Calculated properties

With TASK, we obtain for a P vacancy near the Al$_2$O$_3$/In-terminated InP(001) interface (4.9 Å into the InP from interface 2, the lower cation-terminated (001) face of InP against Al2O3, at a site bonded to 4 In) (remark: one site in one model; one charge is only metastable; the same calculation in HSE06 missed its lab check) a (+3/+1) charge transition level above the VBM of InP of -0.09 eV and a (+2/+1) charge transition level above the VBM of InP of -0.30 eV.